Within WC, tetragonal Ca5Au2O8 [I4/mmm] is found to have an energy of formation of -2.2 eV per atom. Within r2SCAN, orthorhombic GaAlIn2PAs3 [Pmm2] is found to have an energy of formation of -0.5 eV per atom. orthorhombic BaYAgSSe2 [Cmcm] was studied in PET-MAD-S 1.6+D3(BJ) (machine-learned potential), where its energy of formation equals -1.9 eV per atom. RbBaSb [P63/mmc] was studied in PET-OMat-S (machine-learned potential) (remark: without LO-TO splitting), where its top optical phonon equals 127 cm⁻¹. CoNi3Ag2 [P2/m] (on the lattice of CoNi3Cu2) was studied in r2SCAN, where its net moment equals 0.6 μB per atom. rhombohedral NaAlSe2 [R-3m] was studied in PET-OMat-S (machine-learned potential) (remark: without LO-TO splitting), where its top optical phonon equals 364 cm⁻¹. CuAl2Se4 [I-42m] was studied in PET-OMAD-S (machine-learned potential), where its energy of formation equals -0.6 eV per atom. Ti2Ir2BiSb [P-4m2] was studied in PET-OMAD-S (machine-learned potential), where its lowest optical phonon at the zone centre (negative if imaginary) equals 68.28 cm⁻¹. Within DD-RSH-CAM, GaAl2BP4 [R3m] is found to have a calculated band gap of 2.0 eV. trigonal CaMg2As2 [P-3m1] (same cell size and shape as CaMg2P2) was studied in HSE06, where its calculated smallest direct gap equals 2.891 eV. Within r2SCAN, cubic MgY3N [Pm-3m] ((001)-plane biaxial strain: +3%, cell clamped out of plane) (remark: without LO-TO splitting) is found to have a top optical phonon of 321 cm⁻¹. Within HSE06, orthorhombic InVO4 [Pnc2] is found to have a calculated smallest direct gap of 3.823 eV. Mg2Ti3Ag [P4/mmm] was studied in optB88-vdW (remark: doubtful: it relaxed to a cell whose proportions differ from the given one's by over 8%), where its volume equals 18 Å³ per atom. Within optPBE-vdW, monoclinic La2YF3Br6 [C2/m] (remark: doubtful) is found to have a hole mass (harmonic mean over directions) of 1.781 m_e. Within HSE06, monoclinic K2Pd2PtTe4 [C2/m] is found to have a volume of 32 Å³ per atom. Within SG4, tetragonal SrPdP [I41md] (remark: without LO-TO splitting) is found to have a top optical phonon of 316 cm⁻¹. Within r2SCAN+SOC, monoclinic Y2Ga2Se [C2/m] is found to have a volume of 22 Å³ per atom. Within optB88-vdW, tetragonal Nb2PtNi [P4/mmm] is found to have an energy of formation of -0.4 eV per atom. Within TASK, anatase TiO2 [I41/amd] (+1% uniaxial strain along [110]) is found to have a calculated band gap of 2.9 eV. Measurements on unstrained TiO2 (anatase, I41/amd) find a band gap of 3.2 eV (bulk). Within r2SCAN, Zr3Ga [Pm-3n] (on the lattice of Ti3Ga) is found to have an electron-phonon coupling constant λ of 0.775 and an electrons' mean free path at 300 K of 2.357 nm. rhombohedral KMoCl6 [R-3] was studied in v2-sregTM, where its net moment equals 0.1 μB per atom. tetragonal CaMgIn [P4/nmm] (at 1 GPa) was studied in r2SCAN, where its change in volume equals -2.499 %. hexagonal ordered Mo0.75W0.25N [P-6m2] (+0.8% axial strain in the [11-20] direction) was studied in HSE06, where its calculated band gap equals 0.0 eV. Ga2Se3 [I41md] (+2.4% biaxial strain in the (001) plane, other dimensions held) was studied in evGW0@r2SCAN, where its calculated band gap equals 3.3 eV. In the lab, unstrained Ga2Se3 (phase not stated) shows a band gap of 2.0 eV.